hexagonal-diamond germanium (10-10), hydrogen-terminated film, 3.5 Å thick by LDA → CBM depth below vacuum 2.9 eV
rhombohedral PbTiBr6 [R3], freestanding sheet, layer count 1 by GGA-PBEsol → CBM depth below vacuum 5.3 eV
trigonal ordered GaTe0.5Se0.5 [P3m1], freestanding sheet, layer count 4 by revPBE+D3(BJ) → CBM depth below vacuum 3.6 eV
wurtzite aluminum arsenide (11-20) [P6_3mc], 12.1 Å thick by PBE0@PBE → CBM depth below vacuum 3.3 eV; vs experimental value: AlAs (F-43m): electron affinity = 3.5 eV (300 K)
orthorhombic GaB2As3 (100) [Imm2], 7.2 Å thick by PBE+D3 → CBM depth below vacuum 4.6 eV
orthorhombic auric oxide (010) [Fdd2], 6.4 Å thick by GGA-PBEsol → CBM depth below vacuum 6.4 eV
orthorhombic ordered Ge0.5Si0.5O2 (100) [Pmn2_1], 4.2 Å thick by LDA → CBM depth below vacuum 7.3 eV
rhombohedral ScInO3 (11-20) [R3c], 5.4 Å thick by GGA-PBEsol → CBM depth below vacuum 4.5 eV
ScInN2 [C2/m], (010) surface, 6.5 Å film by vdW-DF2 → CBM depth below vacuum 4.2 eV
tetragonal lithium cobalt phosphate (100) [I-4], 11.9 Å thick by WC → CBM depth below vacuum 5.1 eV
monoclinic antimony phosphate [P2_1/m], freestanding sheet, layer count 1 by PBE+D4 → CBM depth below vacuum 2.6 eV
ordered Hf0.5Zr0.5O2, (001)-oriented film, film thickness ca. 8 Å, Miller indices {101} referred to the underlying tetragonal lattice by GGA-PBEsol → CBM depth below vacuum 3.0 eV
Sb3GaSeS3Te2, freestanding sheet by r²SCAN+D3(BJ) (remark: doubtful) → CBM depth below vacuum 4.4 eV
monoclinic ordered In0.75Ga0.25Te [Pm], freestanding sheet, layer count 1 by r²SCAN+D3(BJ) (remark: doubtful) → CBM depth below vacuum 3.9 eV
chromium(III) chloride, substitutional Ti impurity at the Cr site in a sheet, on 1 of 8 sublattice sites by revPBE → CBM depth below vacuum 5.1 eV
germanium monosulfide, freestanding sheet by GGA-PBEsol → CBM depth below vacuum 3.5 eV